PBE0-D3(BJ)//ωB97X-D3(BJ) predicts that the gas-phase silylation Ni(Me-amd)2 + SiH4 → Ni(Me-amd)(SiH3) + HMe-amd (HMe-amd: N,N'-dimethylacetamidine, Me-amd: N,N'-dimethylacetamidinate) (remark: not checked against measurements; the saddle lies below the separated products) has an activation enthalpy at 298 K (from separated reactants, triplet path) of 61.5 kJ/mol.
PBE0-D3(BJ)//ωB97X-D3(BJ) predicts that the gas-phase ligand exchange Ti(N(CH3)2)2Cl2 + SiH3N(CH3)2 → Ti(N(CH3)2)3Cl + SiH3Cl (remark: not checked against measurements) has an activation enthalpy at 298 K (from separated reactants, singlet path) of 49.7 kJ/mol.
PW6B95-D3(BJ)//ωB97X-D3(BJ) predicts that the gas-phase conversion of BCl(NH2)2 to B(NH2)3 via protonolysis by NH3 with release of HCl (remark: the same calculation in ωB97M-V missed its lab check on activation energies) has an activation enthalpy at 298 K (from separated reactants, singlet path) of 44.5 kJ/mol.
PBE0-D3(BJ) gives the gas-phase reaction SiH2(NEt2)2 + HF → SiH2F(NEt2) + HNEt2 (remark: not checked against measurements; the reactants first form a complex; the barrier from the reactants' complex may be much higher) an activation enthalpy at 298 K (one step, from separated reactants) of -2.6 kJ/mol.
ωB97M-V//ωB97X-D3(BJ) predicts that the gas-phase insertion NbH3Cp2 + SiF2 → NbH2(SiHF2)Cp2 (remark: this method missed its lab check on activation energies) has an activation enthalpy at 298 K (from separated reactants, singlet path) of 2.8 kJ/mol.
CCSD(T)//ωB97X-D3(BJ) predicts that the ligand redistribution BHBr2(g) + SiH4(g) → BH2Br(g) + SiH3Br(g) (remark: not checked against measurements; its basis overbinds saddles with such heavy atoms, so the barrier is probably too low) has an activation enthalpy at 298 K (from separated reactants, singlet path) of 75.7 kJ/mol.
r2SCAN-D4//ωB97X-D3(BJ) predicts that vapor-phase HF addition to OsO4 producing OsO3(OH)F (remark: not checked against measurements) has an activation enthalpy at 298 K (from separated reactants, singlet path) of 66.6 kJ/mol.
PBE0-D3(BJ)//ωB97X-D3(BJ) predicts that the gas-phase reaction HfCp2Cl2 + Si(OSiH3)3 → HfCp2Cl + SiCl(OSiH3)3 (second reactant: a molecular model of an E′ centre, which is a threefold Si with an unpaired electron; surface modeled: silica) (remark: not checked against measurements; strong spin-orbit coupling is left out) has an activation enthalpy at 298 K (from separated reactants, doublet path) of -2.5 kJ/mol.